Simulation summary

formula	case	method	remark	result
Ni_4 on fully CH₃-terminated Si(111) (one CH₃ on each top Si atom)	most favorable adsorption geometry found, cluster unreacted with the surface	DFT (PBEsol)	the same calculation in r2SCAN+rVV10 missed its lab check; an atom lies within the surface; may include a change of the surface itself; includes the cost of raising sunken adatoms to the surface; the flat form isn't level	cluster binding energy per atom vs. separated adatoms on the surface (positive = bound) -0.10 eV; adatom detachment energy (one atom, final state an isolated adatom) -0.92 eV
Mo cluster with 2 atoms on Ta(110)	most favorable adsorption geometry found, cluster unreacted with the surface	DFT (PBEsol)	the same calculation in r2SCAN+rVV10 missed its lab check	cluster binding energy per atom vs. separated adatoms on the surface (positive = bound) 0.28 eV; adatom detachment energy (one atom, final state an isolated adatom) 0.56 eV; per-atom energy with the bulk metal as zero 1.01 eV; cluster binding energy per atom with respect to atoms in vacuum (> 0 if bound) 6.11 eV